Computed values

Cu$_{Si}$ in 4H-silicon carbide (P6$_3$mc) (4H polytype, hexagonal Si site, charge state -2, 1 unpaired electron, free-carrier scattering neglected, defect concentration 1×10²⁰ cm⁻³, T = 300 K, RTA) was studied in PBEsol (partly with r2SCAN force constants) + T-matrix and Boltzmann transport (remark: the same calculation in r2SCAN missed its lab check on dopants that give free carriers; the defect's scattering is probably a little low; leaves out scattering by the defect's spin or reorientation; rough, as its electronic state depends on the k-points; sensitive to a small gap between the defect's levels), where its 50% accumulation frequency of the lattice thermal conductivity equals 2.3 THz and its phonon mean free path Λ corresponding to a normalized cumulative thermal conductivity of 50% equals 1300 nm.
P on N's site in beta-Si3N4 (P63/m) (6h N site, charge -2, P relaxed off the site, no free-carrier scattering, 1e20 defects/cm³, 300 K, relaxation-time approximation) was studied in PBEsol (partly with r2SCAN force constants) + T-matrix and Boltzmann transport (remark: the same calculation in r2SCAN missed its lab check on dopants that give free carriers; the defect's scattering is probably a little low; this method makes the pure crystal's conductivity far too high), where its 50% accumulation frequency of the lattice thermal conductivity equals 2.6 THz and its phonon mean free path Λ corresponding to a normalized cumulative thermal conductivity of 50% equals 340 nm.
Within r2SCAN + T-matrix and Boltzmann transport, Mg on Ga's site in α-Ga2O3 (R-3c) (charge +1, no free-carrier scattering, 1e20 defects/cm³, 300 K, relaxation-time approximation) (remark: this method missed its lab check on dopants that give free carriers; the defect's scattering is probably a little low) is found to have a 50% accumulation frequency of the lattice thermal conductivity of 2.5 THz and a phonon mean free path Λ corresponding to a normalized cumulative thermal conductivity of 50% of 65 nm.